Calculated properties

* ScSnIO6 (P312), +2.4% biaxial strain in the (0001) plane, other dimensions held: r²SCAN average nearest-neighbor distance 2.005 Å, distance from oxygen to the closest atom in its first coordination shell 1.905 Å, distance from oxygen to the furthest atom in its first coordination sphere 2.145 Å
* ordered Mg0.25Cd0.5Zn0.25O (R3m), sheared by +1.8% between the [0001] and [11-20] axes: HSE06 average nearest-neighbor distance 2.041 Å, distance from oxygen to the closest atom in its first coordination shell 1.946 Å, distance from oxygen to the furthest atom in its first coordination sphere 2.196 Å